Calculated properties

- (101) surface of α-cristobalite SiO2 with a single-silanol density of 4.9 nm⁻², surface O atom (bonded to Si, and to Ni of the adsorbate; 0.2 Å below the adsorbate-free surface's top heavy atom) beside the adsorbed product of the step O-H* + Ni(acac)2 → O-Ni(acac)* + Hacac, coverage 0.61 × 10¹⁴ cm⁻²: r2SCAN on r2SCAN+rVV10 geometries (remark: the product may have lower forms) ground-state Bader charge of O -1.46 e, atoms-in-molecules (AIM) charge on O with the core vacancy present and its charge counted -0.83 e
- bare Nb(110) facet, reaction NH3 → NH2* + H* (dissociative adsorption), 1.23 nm² supercell: transition-state theory on rev-vdW-DF2//r2SCAN+rVV10 (remark: r2SCAN+rVV10 missed its lab check on barriers) log₁₀ of the first-order rate constant for reaction from the adsorbed state, in s⁻¹, at 100 °C 6.5, log₁₀ of the first-order rate constant for reaction from the adsorbed state, in s⁻¹, at 200 °C 7.7, log₁₀ of the first-order rate constant for reaction from the adsorbed state, in s⁻¹, at 300 °C 8.5, log₁₀ of the first-order rate constant for reaction from the adsorbed state, in s⁻¹, at 400 °C 9.1
- bare Al(111), ordered monolayer of C6H6O (R-OH → RO* + ½ H2, R = phenyl), 4.15 molecules per nm², 2 per cell: rev-vdW-DF2 (remark: this kind of calculation missed its lab check; such changes were mostly too negative; a thicker slab binds a little more weakly) WF shift vs. uncoated substrate -0.26 eV
- atomic C on the Al-terminated γ-TiAl(110) surface, indices of the four-atom cell, 1.5 C atoms/nm², most stable site: rev-vdW-DF2 C z-coordinate relative to the top atoms of the clean slab (positive towards vacuum) 0.04 Å, distance from the carbon atom to its nearest titanium neighbor 1.97 Å, distance from the carbon atom to its nearest aluminum neighbor 2.02 Å, Bader effective charge of C -2.10 e
- homogeneous gas reaction in which GaH(CH3)2 and AlH3 swap ligands to yield GaH2(CH3) and AlH2(CH3): r2SCAN-D4//ωB97X-D3(BJ) (remark: not checked against measurements) enthalpy of reaction at 298 K -13.8 kJ mol⁻¹
- gaseous SnMe3F, name: fluorotrimethyltin: binary-encounter-Bethe (BEB) theory on G0W0 levels//ωB97X-D3(BJ) (remark: this method missed its lab check) maximum total ionisation cross section by electron impact 14.4 Å²
- O vacancy with added H near the amorphous La2O3/amorphous SiO2 interface, distance from interface 1 into the amorphous La2O3: 1.8 Å: DFT-r2SCAN (remark: one site in one model; the defect moves or rebonds away from this site; a lower structure may be missing; the passivant doesn't stay bonded at the defect; includes a wider rearrangement of the stack; an unsure charge correction; not checked against measurements) ΔE_pass relative to H2 molecules, EF at mid-gap of a-La2O3 (negative = exothermic) -0.38 eV
- amorphous oxide with a metal composition of In:Ga:Zn = 2:3:1, In atom (bonded to 5 O; 3.86 Å from the defect) at an O vacancy (charge +2; the missing O was bonded to 2 Ga and 1 Zn; nearest metals Zn at 2.2 Å, In at 2.5 Å, Ga at 2.7 Å, Ga at 3.0 Å and Zn at 3.2 Å): DFT-r2SCAN (remark: not checked against measurements; a learned potential made the glass; without the cell's charged background, about 0.2 eV higher per unit of positive charge; with the core hole its sign may differ) initial-state In 1s core-level binding energy shift relative to the In average in the defect-free film 0.14 eV, initial-state contribution to the In 1s binding energy shift, referenced to the same atom with no defect present 0.20 eV